Simulation summary

When orthorhombic HfMoTa2Si4 in Pmmm is calculated with DFT (r2SCAN), the density is 9.913 g/cm3, the nearest-neighbor distance averaged over all atoms is 2.572 Å, the lattice constant a is 3.554 Å, the cell length b is 4.691 Å, the c is 7.522 Å and the mean distance d_avg of the 14 nearest atoms from the Ta site is 2.947 Å.
When monoclinic Fe2Co7Pt3 in Cm is calculated with DFT-PBEsol, the density is 12.88 g/cm3, the nearest-neighbor distance averaged over all atoms is 2.446 Å, the lattice constant a is 13.20 Å, the cell length b is 2.617 Å, the c is 8.283 Å and the ∠(a, c) of the conventional cell is 90.00 degrees.